scalar-relativistic r²SCAN gives a single gas-phase pair of neutral I and W atoms (lowest state found, V(r)/(Z_1Z_2e²/4πε_0r)) (remark: not checked against measurements) a V(r)/[Z₁Z₂e²/(4πε₀r)] at a separation of 0.9 Å of 0.00771, a V(r)/[Z₁Z₂e²/(4πε₀r)] at a separation of 1 Å of 0.00550 and a V(r)/[Z₁Z₂e²/(4πε₀r)] at a separation of 1.1 Å of 0.00395.
scalar-relativistic r²SCAN gives a single gas-phase pair of neutral Co and Te atoms (lowest state found, V(r)/(Z_1Z_2e²/4πε_0r)) (remark: not checked against measurements) a V(r)/[Z₁Z₂e²/(4πε₀r)] at a separation of 0.3 Å of 0.129, a V(r)/[Z₁Z₂e²/(4πε₀r)] at a separation of 0.35 Å of 0.102, a V(r)/[Z₁Z₂e²/(4πε₀r)] at a separation of 0.4 Å of 0.0814, a V(r)/[Z₁Z₂e²/(4πε₀r)] at a separation of 0.45 Å of 0.0658, a V(r)/[Z₁Z₂e²/(4πε₀r)] at a separation of 0.5 Å of 0.0524 and a V(r)/[Z₁Z₂e²/(4πε₀r)] at a separation of 0.6 Å of 0.0335.
scalar-relativistic r²SCAN gives a single gas-phase pair of neutral F and Ru atoms (lowest state found, V(r)/(Z_1Z_2e²/4πε_0r)) (remark: not checked against measurements) a V(r)/[Z₁Z₂e²/(4πε₀r)] at a separation of 1.1 Å of 0.00529, a V(r)/[Z₁Z₂e²/(4πε₀r)] at a separation of 1.2 Å of 0.00308, a V(r)/[Z₁Z₂e²/(4πε₀r)] at a separation of 1.3 Å of 0.00150, a V(r)/[Z₁Z₂e²/(4πε₀r)] at a separation of 1.4 Å of 0.000411, a V(r)/[Z₁Z₂e²/(4πε₀r)] at a separation of 1.5 Å of -0.000306 and a V(r)/[Z₁Z₂e²/(4πε₀r)] at a separation of 1.6 Å of -0.000797.
scalar-relativistic r²SCAN predicts that a single gas-phase pair of neutral Zn and In atoms (lowest state found, V(r)/(Z_1Z_2e²/4πε_0r)) (remark: not checked against measurements) has a V(r)/[Z₁Z₂e²/(4πε₀r)] at a separation of 1.3 Å of 0.00261, a V(r)/[Z₁Z₂e²/(4πε₀r)] at a separation of 1.4 Å of 0.00183, a V(r)/[Z₁Z₂e²/(4πε₀r)] at a separation of 1.5 Å of 0.00129, a V(r)/[Z₁Z₂e²/(4πε₀r)] at a separation of 1.6 Å of 0.000901, a V(r)/[Z₁Z₂e²/(4πε₀r)] at a separation of 1.8 Å of 0.000422 and a V(r)/[Z₁Z₂e²/(4πε₀r)] at a separation of 2 Å of 0.000174.
scalar-relativistic r²SCAN predicts that a single gas-phase pair of neutral Kr and Xe atoms (lowest state found, V(r)/(Z_1Z_2e²/4πε_0r)) (remark: this method missed its lab check on noble gases' repulsion below 80 eV) has a V(r)/[Z₁Z₂e²/(4πε₀r)] at a separation of 0.7 Å of 0.0246, a V(r)/[Z₁Z₂e²/(4πε₀r)] at a separation of 0.8 Å of 0.0172, a V(r)/[Z₁Z₂e²/(4πε₀r)] at a separation of 0.9 Å of 0.0124, a V(r)/[Z₁Z₂e²/(4πε₀r)] at a separation of 1 Å of 0.00924, a V(r)/[Z₁Z₂e²/(4πε₀r)] at a separation of 1.1 Å of 0.00707 and a V(r)/[Z₁Z₂e²/(4πε₀r)] at a separation of 1.2 Å of 0.00548.
scalar-relativistic r²SCAN predicts that a single gas-phase pair of neutral Ru and Os atoms (lowest state found, V(r)/(Z_1Z_2e²/4πε_0r)) (remark: not checked against measurements; lacks spin-orbit coupling, which matters here) has a V(r)/[Z₁Z₂e²/(4πε₀r)] at a separation of 1.8 Å of -5.07e-05 and a V(r)/[Z₁Z₂e²/(4πε₀r)] at a separation of 2 Å of -0.000131.
scalar-relativistic r²SCAN gives a single gas-phase pair of neutral Lu and Bi atoms (lowest state found, V(r)/(Z_1Z_2e²/4πε_0r)) (remark: not checked against measurements; lacks spin-orbit coupling, which matters here) a V(r)/[Z₁Z₂e²/(4πε₀r)] at a separation of 2 Å of 9.79e-05, a V(r)/[Z₁Z₂e²/(4πε₀r)] at a separation of 2.2 Å of 6.53e-06, a V(r)/[Z₁Z₂e²/(4πε₀r)] at a separation of 2.4 Å of -4.04e-05 and a V(r)/[Z₁Z₂e²/(4πε₀r)] at a separation of 2.6 Å of -5.87e-05.
scalar-relativistic r²SCAN predicts that an isolated pair of neutral Li and Ar atoms (lowest electronic state found, the interaction energy over the bare nuclei's repulsion) (remark: not checked against measurements) has a V(r)/[Z₁Z₂e²/(4πε₀r)] at a separation of 0.05 Å of 0.710, a V(r)/[Z₁Z₂e²/(4πε₀r)] at a separation of 0.07 Å of 0.635, a V(r)/[Z₁Z₂e²/(4πε₀r)] at a separation of 0.1 Å of 0.541, a V(r)/[Z₁Z₂e²/(4πε₀r)] at a separation of 0.125 Å of 0.478, a V(r)/[Z₁Z₂e²/(4πε₀r)] at a separation of 0.15 Å of 0.427 and a V(r)/[Z₁Z₂e²/(4πε₀r)] at a separation of 0.2 Å of 0.350.
scalar-relativistic r²SCAN gives a single gas-phase pair of neutral Ti and Se atoms (lowest state found, V(r)/(Z_1Z_2e²/4πε_0r)) (remark: not checked against measurements) a V(r)/[Z₁Z₂e²/(4πε₀r)] at a separation of 0.25 Å of 0.187, a V(r)/[Z₁Z₂e²/(4πε₀r)] at a separation of 0.3 Å of 0.146, a V(r)/[Z₁Z₂e²/(4πε₀r)] at a separation of 0.35 Å of 0.118, a V(r)/[Z₁Z₂e²/(4πε₀r)] at a separation of 0.4 Å of 0.0951, a V(r)/[Z₁Z₂e²/(4πε₀r)] at a separation of 0.45 Å of 0.0746 and a V(r)/[Z₁Z₂e²/(4πε₀r)] at a separation of 0.5 Å of 0.0594.
scalar-relativistic r²SCAN predicts that a single gas-phase pair of neutral Ge and Cd atoms (lowest state found, V(r)/(Z_1Z_2e²/4πε_0r)) (remark: not checked against measurements) has a V(r)/[Z₁Z₂e²/(4πε₀r)] at a separation of 0.8 Å of 0.0161, a V(r)/[Z₁Z₂e²/(4πε₀r)] at a separation of 0.9 Å of 0.0114, a V(r)/[Z₁Z₂e²/(4πε₀r)] at a separation of 1 Å of 0.00791, a V(r)/[Z₁Z₂e²/(4πε₀r)] at a separation of 1.1 Å of 0.00541, a V(r)/[Z₁Z₂e²/(4πε₀r)] at a separation of 1.2 Å of 0.00371 and a V(r)/[Z₁Z₂e²/(4πε₀r)] at a separation of 1.3 Å of 0.00255.
scalar-relativistic r²SCAN predicts that a single gas-phase pair of neutral Be and Lu atoms (lowest state found, V(r)/(Z_1Z_2e²/4πε_0r)) (remark: not checked against measurements) has a V(r)/[Z₁Z₂e²/(4πε₀r)] at a separation of 1 Å of 0.00940, a V(r)/[Z₁Z₂e²/(4πε₀r)] at a separation of 1.1 Å of 0.00667, a V(r)/[Z₁Z₂e²/(4πε₀r)] at a separation of 1.2 Å of 0.00482, a V(r)/[Z₁Z₂e²/(4πε₀r)] at a separation of 1.3 Å of 0.00357, a V(r)/[Z₁Z₂e²/(4πε₀r)] at a separation of 1.4 Å of 0.00271 and a V(r)/[Z₁Z₂e²/(4πε₀r)] at a separation of 1.5 Å of 0.00209.
scalar-relativistic r²SCAN predicts that an isolated pair of neutral K and Nb atoms (lowest electronic state found, the interaction energy over the bare nuclei's repulsion) (remark: not checked against measurements) has a V(r)/[Z₁Z₂e²/(4πε₀r)] at a separation of 0.6 Å of 0.0437, a V(r)/[Z₁Z₂e²/(4πε₀r)] at a separation of 0.7 Å of 0.0314, a V(r)/[Z₁Z₂e²/(4πε₀r)] at a separation of 0.8 Å of 0.0226, a V(r)/[Z₁Z₂e²/(4πε₀r)] at a separation of 0.9 Å of 0.0159, a V(r)/[Z₁Z₂e²/(4πε₀r)] at a separation of 1 Å of 0.0115 and a V(r)/[Z₁Z₂e²/(4πε₀r)] at a separation of 1.1 Å of 0.00838.
scalar-relativistic r²SCAN gives an isolated pair of neutral Al and V atoms (lowest electronic state found, the interaction energy over the bare nuclei's repulsion) (remark: not checked against measurements; r2SCAN's free V atom has a configuration that isn't the lowest in CCSD(T)) a V(r)/[Z₁Z₂e²/(4πε₀r)] at a separation of 0.8 Å of 0.0303, a V(r)/[Z₁Z₂e²/(4πε₀r)] at a separation of 0.9 Å of 0.0222, a V(r)/[Z₁Z₂e²/(4πε₀r)] at a separation of 1 Å of 0.0156, a V(r)/[Z₁Z₂e²/(4πε₀r)] at a separation of 1.1 Å of 0.0108, a V(r)/[Z₁Z₂e²/(4πε₀r)] at a separation of 1.2 Å of 0.00757 and a V(r)/[Z₁Z₂e²/(4πε₀r)] at a separation of 1.3 Å of 0.00532.
scalar-relativistic r²SCAN gives a single gas-phase pair of neutral Sn and I atoms (lowest state found, V(r)/(Z_1Z_2e²/4πε_0r)) (remark: not checked against measurements) a V(r)/[Z₁Z₂e²/(4πε₀r)] at a separation of 0.35 Å of 0.0883, a V(r)/[Z₁Z₂e²/(4πε₀r)] at a separation of 0.4 Å of 0.0706, a V(r)/[Z₁Z₂e²/(4πε₀r)] at a separation of 0.45 Å of 0.0576, a V(r)/[Z₁Z₂e²/(4πε₀r)] at a separation of 0.5 Å of 0.0474, a V(r)/[Z₁Z₂e²/(4πε₀r)] at a separation of 0.6 Å of 0.0322 and a V(r)/[Z₁Z₂e²/(4πε₀r)] at a separation of 0.7 Å of 0.0221.
scalar-relativistic r²SCAN predicts that a single gas-phase pair of neutral I and Ba atoms (lowest state found, V(r)/(Z_1Z_2e²/4πε_0r)) (remark: not checked against measurements) has a V(r)/[Z₁Z₂e²/(4πε₀r)] at a separation of 0.35 Å of 0.0858, a V(r)/[Z₁Z₂e²/(4πε₀r)] at a separation of 0.4 Å of 0.0681, a V(r)/[Z₁Z₂e²/(4πε₀r)] at a separation of 0.45 Å of 0.0549, a V(r)/[Z₁Z₂e²/(4πε₀r)] at a separation of 0.5 Å of 0.0446, a V(r)/[Z₁Z₂e²/(4πε₀r)] at a separation of 0.6 Å of 0.0294 and a V(r)/[Z₁Z₂e²/(4πε₀r)] at a separation of 0.7 Å of 0.0208.
scalar-relativistic r²SCAN predicts that a single gas-phase pair of neutral F and Ga atoms (lowest state found, V(r)/(Z_1Z_2e²/4πε_0r)) (remark: not checked against measurements) has a V(r)/[Z₁Z₂e²/(4πε₀r)] at a separation of 1 Å of 0.00876, a V(r)/[Z₁Z₂e²/(4πε₀r)] at a separation of 1.1 Å of 0.00476, a V(r)/[Z₁Z₂e²/(4πε₀r)] at a separation of 1.2 Å of 0.00204, a V(r)/[Z₁Z₂e²/(4πε₀r)] at a separation of 1.3 Å of 0.000228, a V(r)/[Z₁Z₂e²/(4πε₀r)] at a separation of 1.4 Å of -0.000966 and a V(r)/[Z₁Z₂e²/(4πε₀r)] at a separation of 1.5 Å of -0.00174.